DFT results

Pa2Se4Br [Ima2]; HSE; maximum absolute local magnetic moment on Pa (atomic-sphere integration): 0.92 Bohr magnetons
triclinic SnULi$_{2}$Cl$_{8}$ [P$\bar{1}$]; HSE; maximum absolute local magnetic moment on U (atomic-sphere integration): 1.87 Bohr magnetons
triclinic Co$_{2}$Mn$_{3}$CrP$_{6}$O$_{24}$ [P1]; HSE; maximum absolute local magnetic moment on Mn (atomic-sphere integration): 3.29 Bohr magnetons; maximum absolute local magnetic moment on Co (atomic-sphere integration): 2.68 Bohr magnetons; maximum absolute local magnetic moment on Cr (atomic-sphere integration): 2.41 Bohr magnetons
Rb2MnO4 [Pnma]; HSE; maximum absolute local magnetic moment on Mn (atomic-sphere integration): 0.81 Bohr magnetons
orthorhombic FeTlBr$_{3}$ [Pnma]; HSE; maximum absolute local magnetic moment on Fe (atomic-sphere integration): 3.61 Bohr magnetons
RbSrVF6 [Imma]; HSE; maximum absolute local magnetic moment on V (atomic-sphere integration): 1.52 Bohr magnetons
Mg30NiCrO32 [P4/mmm]; HSE; maximum absolute local magnetic moment on Cr (atomic-sphere integration): 3.18 Bohr magnetons; maximum absolute local magnetic moment on Ni (atomic-sphere integration): 1.71 Bohr magnetons
trigonal IrMnSrO$_{6}$ [P312]; HSE; maximum absolute local magnetic moment on Mn (atomic-sphere integration): 2.63 Bohr magnetons; maximum absolute local magnetic moment on Ir (atomic-sphere integration): 1.19 Bohr magnetons; maximum absolute local magnetic moment on O (atomic-sphere integration): 0.19 Bohr magnetons